{"compound": "Y3BiSe6", "space_group": "P21/m, #11", "method": "r2SCAN shifted to the HSE06 gap + spin-orbit coupling", "refractive index at 589 nm (along b)": 3.57, "refractive index at 589 nm (at 46° from a)": 3.56, "refractive index at 589 nm (at 26° from c)": 3.83}
{"compound": "Tl2B4O7", "space_group": "P-1", "method": "r2SCAN shifted to the HSE06 gap", "refractive index at 589 nm (at 43° from b)": 1.85, "refractive index at 589 nm (at 39° from c)": 1.87, "refractive index at 589 nm (at 48° from b)": 1.92}
{"compound": "Y2SnSe4", "space_group": "Cmcm", "method": "r2SCAN+rVV10 shifted to the HSE06 gap", "refractive index at 589 nm (along a)": 3.35, "refractive index at 589 nm (along b)": 3.38, "refractive index at 589 nm (along c)": 3.19}
{"compound": "Pd2CrO6", "space_group": "P-1, #2", "method": "r2SCAN+rVV10 shifted to the HSE06 gap", "refractive index at 589 nm (at 43° from b)": 2.40, "refractive index at 589 nm (at 47° from b)": 3.42, "refractive index at 589 nm (at 5° from a)": 5.14}
{"compound": "C16H12Cl4N2", "space_group": "P21/c, #14", "method": "r2SCAN+rVV10 shifted to the HSE06 gap", "refractive index at 589 nm (along b)": 1.81, "refractive index at 589 nm (nearly perpendicular to the ab plane)": 1.96, "refractive index at 589 nm (at 3° from a)": 2.39}
{"compound": "CaMg2Cl6·12H2O", "space_group": "R-3", "method": "r2SCAN+rVV10 shifted to the HSE06 gap", "refractive index at 589 nm (across c)": 1.57, "refractive index at 589 nm (along c)": 1.55, "experimental value": "refractive index = 1.52 (tachyhydrite, at 589 nm, in the basal plane), refractive index = 1.512 (tachyhydrite, at 589 nm, along c)"}
{"compound": "CuCrF5", "space_group": "C2/c", "method": "r2SCAN+U shifted to the HSE06 gap", "refractive index at 589 nm (along c)": 1.54, "refractive index at 589 nm (perpendicular to the bc plane)": 1.57, "refractive index at 589 nm (along b)": 1.61}
{"compound": "CoAuS2", "space_group": "P2/c, #13", "method": "r2SCAN shifted to the HSE06 gap", "refractive index at 589 nm (at 33° from c)": 4.43, "refractive index at 589 nm (at 41° from a)": 4.91, "refractive index at 589 nm (along b)": 4.67}